The (100) face of tetragonal K5Sr2Bi3 [I4/mmm, #139] (11.5 Å film) was studied in PBEsol, where its mean distance to the nearest neighbour equals 3.478 Å, its distance between the film's outermost nuclei equals 9.009 Å and its shortest distance between two atoms equals 3.312 Å.